Task: estimate the GGA-PBEsol result for IrRhCuSi (space group F-43m).
Answer: mean atomic volume 12 Å³ per atom